Rh₂Au₃Zn₄ (P3̄m1), (101̄0) facet, slab thickness = 14.8 Å / vdW-DF3-opt1 (remark: doubtful: it includes the strain energy of another functional's geometry) / surface energy: 1.68 J/m²
IrCo₅Al₆ (Cmmm), (010) facet, slab thickness = 18.2 Å / PET-OMat-S (machine-learned potential) / surface energy: 2.10 J/m²
NbW₂ (Cmmm), (100) facet, slab thickness = 6.4 Å / HSE06 hybrid DFT (remark: doubtful: it includes the strain energy of another functional's geometry) / surface energy: 4.02 J/m²
Zr₄RhGe (I422), (100) facet, slab thickness = 13.1 Å / r²SCAN+SOC (remark: doubtful: it includes the strain energy of another functional's geometry) / surface energy: 2.06 J/m²
CuO (I4/m), (100) facet, slab thickness = 10.3 Å / r2SCAN meta-GGA / surface energy: 0.58 J/m²
Mn₂Fe (C2/c), (001) facet, slab thickness = 9.8 Å / r2SCAN meta-GGA / surface energy: 3.05 J/m²
NiAg₂Cu₄ (R3m), (112̄0) facet, slab thickness = 5.3 Å / HSEsol (remark: doubtful: it includes the strain energy of another functional's geometry) / surface energy: 1.21 J/m²
Mg₄Sc₅Al (P4/mmm), (110) facet, slab thickness = 7.4 Å / HSE06 hybrid DFT (remark: doubtful: it includes the strain energy of another functional's geometry) / surface energy: 1.23 J/m²
Ni5Zn2As (I4/mmm), (100) surface, 5.4 Å film / DFT-LDA (remark: doubtful: it includes the strain energy of another functional's geometry) / surface energy: 2.12 J/m²
Ca₂MgPt₂ (Immm), (100) facet, slab thickness = 6.4 Å / PET-OMat-S (machine-learned potential) / surface energy: 0.92 J/m²
NbRh (P4/mmm), (101) facet, slab thickness = 11.4 Å / HSE06 hybrid DFT (remark: doubtful: it includes the strain energy of another functional's geometry) / surface energy: 2.25 J/m²
BaZnIn₄ (Cmcm), (110) facet, slab thickness = 4.5 Å / HSE12s (remark: doubtful: it includes the strain energy of another functional's geometry) / surface energy: 0.57 J/m²
Mg2Hf2Pt3 (R-3m), (10-11) surface, 11.7 Å film / HSE06 hybrid DFT (remark: doubtful: it includes the strain energy of another functional's geometry) / surface energy: 1.81 J/m²
HfTiSi₂O₈ (Immm), (010) facet, slab thickness = 9.4 Å / r²SCAN+rVV10 (remark: doubtful: it includes the strain energy of another functional's geometry) / surface energy: 1.41 J/m²
HfCuSiAs (P4/nmm), (100) facet, slab thickness = 5.4 Å / HSE06 hybrid DFT (remark: doubtful: it includes the strain energy of another functional's geometry) / surface energy: 1.99 J/m²
Nb₂WMo₃ (Cmmm), (010) facet, slab thickness = 20.2 Å / vdW-DF3-opt2 (remark: doubtful: it includes the strain energy of another functional's geometry) / surface energy: 3.08 J/m²
CoPdNi₂ (I4̄m2), (100) facet, slab thickness = 7.1 Å / EAM (force field) / surface energy: 1.78 J/m²
Sr₂Pt₃Zn₆ (P6̄2m), (101̄0) facet, slab thickness = 20.0 Å / GGA-PBEsol / surface energy: 0.98 J/m²
Fe₃Pt₄Ni₂ (C2/m), (100) facet, slab thickness = 3.9 Å / r2SCAN meta-GGA / surface energy: 2.06 J/m²
In₃B₂PAs₄ (Imm2), (010) facet, slab thickness = 7.6 Å / rev-vdW-DF2 (remark: doubtful: it includes the strain energy of another functional's geometry) / surface energy: 0.54 J/m²
AgCl (P4₂/mnm), (100) facet, slab thickness = 10.6 Å / HSE12 (remark: doubtful: it includes the strain energy of another functional's geometry) / surface energy: 0.13 J/m²
La₂NSeF (C2/m), (110) facet, slab thickness = 3.8 Å / PET-MAD-S 1.6 (machine-learned potential) (remark: doubtful: the cells may differ in a second way, such as a distortion that only some of them made, so their differences needn't come from the stated change) / surface energy: 0.94 J/m²
USn3 (Pm-3m), (111) surface, 10.5 Å film / GGA-PBEsol (remark: not the ground state; doubtful) / surface energy: 0.80 J/m²
HfTa₄Nb₅ (P4/mmm), (110) facet, slab thickness = 9.3 Å / GGA-PBEsol / surface energy: 2.30 J/m²
LaCoC (P2₁/c), (010) facet, slab thickness = 9.3 Å / r²SCAN+rVV10 / surface energy: 1.58 J/m²
RhPt₅ (Cmmm), (100) facet, slab thickness = 7.8 Å / PET-MAD-S 1.6 (machine-learned potential) / surface energy: 2.05 J/m²
PbGeTeO₆ (P312), (112̄0) facet, slab thickness = 5.1 Å / N12 (remark: doubtful: it includes the strain energy of another functional's geometry) / surface energy: 0.65 J/m²
Na3Ba3AsSb2 (P-62m), (10-10) surface, 14.4 Å film / PET-OMat-S (machine-learned potential) / surface energy: 0.49 J/m²
LaYZn2In2 (P-3m1), (11-20) surface, 9.3 Å film / r2SCAN meta-GGA / surface energy: 1.15 J/m²
MgZr₆Bi₂ (P6̄2m), (101̄0) facet, slab thickness = 20.2 Å / r2SCAN meta-GGA / surface energy: 1.42 J/m²
Ru₂Al₃ (I4/mmm), (110) facet, slab thickness = 4.3 Å / OFR2 (remark: doubtful: it includes the strain energy of another functional's geometry) / surface energy: 2.26 J/m²
YTaN₂O (Pnma), (100) facet, slab thickness = 5.7 Å / MACE-MPA-0 (machine-learned potential) / surface energy: 1.17 J/m²